KGdW2O8 (C2/c) by r²SCAN → shortest W–O distance 1.78 Å, shortest Gd–O distance 2.34 Å, shortest K–O distance 2.66 Å
HfZr2NbZn8 (R3m) by r²SCAN → first-neighbor distance r(Zn–Zn) 2.52 Å, shortest Hf–Zn distance 2.94 Å, shortest Nb–Zn distance 2.97 Å, shortest Zr–Zn distance 3.02 Å
Cm2SeCl4 (C2/c) by r2SCAN+rVV10 → Cm–Cl nearest-neighbor distance 2.76 Å, Cm–Se nearest-neighbor distance 2.88 Å
Mg8Ir2Sn (Immm) by r²SCAN → shortest Mg–Ir distance 2.69 Å, first-neighbor distance r(Mg–Mg) 2.69 Å, shortest Mg–Sn distance 2.97 Å